| formula | symmetry | theory | result |
|---|---|---|---|
| Hf6Sb2Ti | P-62m, #189 | DFT-r2SCAN | interband ε2 (3 eV) 14; interband ε2 (5 eV) 10 |
| CeCu2LiP2 | P-3m1, #164 | DFT-r2SCAN | density 5.89 g/cm³ |
| Zr2SnN | R-3m | DFT-r2SCAN | width of hyperbolic range 0.00 eV; mean interband ε2 from 800 to 2500 nm 39 |
| AgF6GeK | P312, #149 | DFT-r2SCAN | hole mass (in the ab plane) 31 m_e |
| ErWO4Br | P-1 | DFT-r2SCAN | volume 17.5 Å³/atom |
| Rb4ZnSi2O7 | P-1 | r²SCAN shifted to the HSE06 gap | onset of direct absorption at 1 per μm 5.55 eV; calculated onset above band gap 1.31 eV; onset of direct absorption at 10 per μm 6.41 eV; direct absorption at 589 nm 0.00 per μm; efficiency of an ideal solar cell 0.5 μm thick by direct absorption 0.0 % |
| AgBr5LaRb | C2/c, #15 | DFT-HSE06 | calculated band gap 4.40 eV |
| BiPt2Te | P-3m1, #164 | r²SCAN+rVV10 | states at Fermi level with spin-orbit coupling 0.51 per eV per atom |
| PuPtHg | Cmcm | DFT-r2SCAN | energy of formation -0.79 eV/atom |
| Bi3Sb | R3m, #160 | r²SCAN+rVV10 | reflectance (450 nm) 81 %; reflectance (550 nm) 80 %; reflectance (633 nm) 75 %; reflectance (650 nm) 74 % |
| MgTiZn4 | Pmmm | DFT-r2SCAN | net moment 0.00 μB/atom |
| AlInSe5Sr2 | Cmc21, #36 | r²SCAN+rVV10 | mean electron mass 0.32 m_e |